HSE06 hybrid DFT run on RhSn10Ge4SbO32 (Fmm2) finished: energy of formation = -1.6 eV/atom
r2SCAN meta-GGA run on CsZr4Si4Te4 (Cmmm) finished: energy of formation = -1.0 eV/atom
r2SCAN meta-GGA run on niobium iron antimonide (NbFeSb) (F-43m) finished: energy of formation = -0.3 eV/atom
r²SCAN+rVV10 run on MnZn5In11AlSn6Sb24 (P1) finished: energy of formation = -0.1 eV/atom
r2SCAN meta-GGA run on FePt2Zn (I4/mmm) finished: energy of formation = -0.5 eV/atom
r2SCAN meta-GGA run on ordered In0.5Al0.5F2 (Cmcm) finished: energy of formation = -3.2 eV/atom
r2SCAN meta-GGA run on Ta17Se3S4 (C2/m) finished: energy of formation = -0.5 eV/atom
LAK run on Sr8Zn15SiP16 (P3m1) finished: energy of formation = -0.8 eV/atom